Computed values

Formula  Space group  System  Theory  Remark  Result
tungsten iridium oxide WIrO4  Cmmm  Ir_W^× defect, 24-atom cell  TPSS  -  density of states within about 0.4 eV of the Fermi level 0.328 states/eV per atom
tungsten molybdenum nitride W2MoN3  P-6m2  W_Mo^× defect, 24-atom cell  DFT (PBE)  -  density of states within about 0.4 eV of the Fermi level 0.472 states/eV per atom
rhombohedral Sb  R-3m  -  DFT (PBE)  doubtful  density of states within about 0.4 eV of the Fermi level 0.165 states/eV per atom
TaSSe  P63mc  neutral H interstitial, 24-atom cell  DFT-LDA  -  density of states within about 0.4 eV of the Fermi level 0.535 states/eV per atom
hafnium molybdenum nitride HfMoN2  P-6m2  -  DFT (PBEsol)  -  density of states within about 0.4 eV of the Fermi level 0.537 states/eV per atom
MgCu2ZrC2  P4/mmm  N substituting for C, 12.5% N  DFT-LDA  -  density of states within about 0.4 eV of the Fermi level 0.423 states/eV per atom
Sn3SiGeC3  P3m1  -  SCAN  -  density of states within about 0.4 eV of the Fermi level 0.193 states/eV per atom
hollandite KIr4O8  I4/m  -  PW91  doubtful  density of states within about 0.4 eV of the Fermi level 0.529 states/eV per atom
Mg-Pb compound Mg5Pb  P-62m  Sn_Mg defect (next to 10 Mg and 2 Pb), 1 in 30  optB88-vdW  -  density of states within about 0.4 eV of the Fermi level 0.416 states/eV per atom
A15 V3Co  -  -  DFT (PBE)  -  density of states within about 0.4 eV of the Fermi level 0.982 states/eV per atom
YSc2N3  P-3m1  Ti substituting for Y, 1 in 6  DFT (PBEsol)  -  density of states within about 0.4 eV of the Fermi level 0.072 states/eV per atom
Mn-Fe compound MnFe3  Pm-3m  -  DFT (PBEsol)  doubtful  density of states within about 0.4 eV of the Fermi level 1.565 states/eV per atom
niobium tungsten vanadium oxide Nb2WVO8  Cmm2  -  DFT (r2SCAN)  not the ground state  density of states within about 0.4 eV of the Fermi level 0.250 states/eV per atom; spin polarisation near the Fermi level 27.25 %; largest spin moment on one atom 1.481 μB
iridium carbide Ir4C  Pm-3m  -  optB88-vdW  -  density of states within about 0.4 eV of the Fermi level 1.201 states/eV per atom
divanadium hydride (V2H)  I41/amd  N_H defect, 25% N  DFT (PBE)  -  density of states within about 0.4 eV of the Fermi level 0.572 states/eV per atom
ordered Si0.5Sn0.5  P3m1  Mg_Sn defect (site 4 of 6), 1 in 18  DFT (PBEsol)  -  density of states within about 0.4 eV of the Fermi level 0.157 states/eV per atom
Nb2CSn MAX phase  P63/mmc  -  optB88-vdW  -  density of states within about 0.4 eV of the Fermi level 0.497 states/eV per atom
Hf2CN  R-3m  under -0.5% of biaxial strain in the (0001) plane ({111} on the underlying cubic axes)  DFT (PBEsol)  -  density of states within about 0.4 eV of the Fermi level 0.241 states/eV per atom
ordered ZrSi0.5Ge0.5  Pmmm  -  DFT (PBEsol)  -  density of states within about 0.4 eV of the Fermi level 0.498 states/eV per atom
CSi5  P3m1  B_Si defect (site 2 of 5), 1 in 20  DFT-LDA  -  density of states within about 0.4 eV of the Fermi level 0.118 states/eV per atom
ordered TaWSe2.5Te1.5  P3m1  P_Se defect (site 2 of 5), 1 in 15  PBE+D3(BJ)  doubtful  density of states within about 0.4 eV of the Fermi level 0.460 states/eV per atom
TaSi3C4  P3m1  V_C^× defect (site 1 of 4), 32-atom cell  DFT (PBE)  -  density of states within about 0.4 eV of the Fermi level 0.208 states/eV per atom
CsTe2O6  R-3m  Se substituting for Te (site 1 of 2), 1 in 8  DFT (r2SCAN)  -  density of states within about 0.4 eV of the Fermi level 0.007 states/eV per atom
ZrMoS3Te  P3m1  Hf substituting for Zr, 1 in 4  DFT (PBE)  doubtful  density of states within about 0.4 eV of the Fermi level 0.454 states/eV per atom
hafnium rhenium silicide HfReSi  P31m  V_Hf^× defect, 27-atom cell  DFT (r2SCAN)  -  density of states within about 0.4 eV of the Fermi level 0.474 states/eV per atom
Mo2CuAl5  P4/mmm  Hg substituting for Al (next to 6 Al, 2 Cu and 4 Mo), 5% Hg  DFT (r2SCAN)  -  density of states within about 0.4 eV of the Fermi level 0.169 states/eV per atom
iron nickel boride FeNiB2  Amm2  -  DFT (PBEsol)  -  density of states within about 0.4 eV of the Fermi level 0.459 states/eV per atom; spin polarisation near the Fermi level -4.67 %; largest spin moment on one atom 0.939 μB
ScTiN2  R-3m  neutral Sc vacancy, 28-atom cell  DFT (PBE)  -  density of states within about 0.4 eV of the Fermi level 0.239 states/eV per atom
CuO  P42/mmc  N substituting for O, 25% N  DFT-LDA  -  density of states within about 0.4 eV of the Fermi level 0.447 states/eV per atom
Ge3Sb2Se6  Cm  Cd substituting for Sb (site 1 of 2), 1 in 6  r2SCAN+rVV10  -  density of states within about 0.4 eV of the Fermi level 0.107 states/eV per atom
ordered Zr0.5Ti0.5C  R-3m  W_Ti defect, 14.3% W  MS2  -  density of states within about 0.4 eV of the Fermi level 0.189 states/eV per atom
Sn4C3Ge  R3m  Sn_Ge^× defect, 32-atom cell  DFT (PBE)  -  density of states within about 0.4 eV of the Fermi level 0.223 states/eV per atom